According to LAK on r2SCAN geometries, an O atom (bonded to 1 In and 3 Ga; 2.76 Å from the defect) at an O vacancy holding one H (charge +1; as H on metal; the missing O was bonded to 3 In and 1 Zn; nearest metals In at 2.1 Å, In at 2.1 Å, In at 2.5 Å, Zn at 2.7 Å and Ga at 3.1 Å) in amorphous InGaZnO4 (cooled at 3 K/ps) (remark: such values missed their lab check; a learned potential made the glass) has a ¹⁷O NMR quadrupolar coupling parameter C_Q of 2.54 MHz.